DFT results

The (100) surface of Fe2PdNi (I4/mmm) (9.0 Å film) was studied in rMS-RPBEl, where its magnetic moment per atom equals 1.77 μ_B/atom. The (10-10) surface plane of trigonal NiCu5 (P-3m1) (slab thickness = 8.7 Å) was studied in HISS, where its magnetic moment per atom equals 0.16 μ_B/atom. Within GGA-PBEsol, the (1 1 0) surface plane of orthorhombic Fe5Pt4Ni (Pmmm) (slab thickness = 4.3 Å) is found to have a magnetic moment per atom of 1.82 μ_B/atom. Within HSE06, the (0 1 0) surface plane of orthorhombic MnIr5 (Cmmm) (slab thickness = 17.0 Å) is found to have a magnetic moment per atom of 0.39 μ_B/atom. The (0 1 0) surface plane of orthorhombic Co3Si (Cmcm) (slab thickness = 3.7 Å) was studied in r2SCAN+SOC (remark: doubtful), where its magnetic moment per atom equals 1.24 μ_B/atom. A thin film exposing the (110) face of Cr3Pd2 (~8 Å thick, outermost Cr replaced by Ta) was studied in vdW-DF-C09, where its magnetic moment per atom equals 0.08 μ_B/atom. Within HSE12s, monoclinic Fe3Pt2Ni (C2/m) is found to have a magnetic moment per atom of 1.95 μ_B/atom. The (0 1 0) surface plane of orthorhombic AgCoF4 (Cmmm) (slab thickness = 10.9 Å) was studied in r²SCAN (remark: not the ground state), where its magnetic moment per atom equals 0.67 μ_B/atom.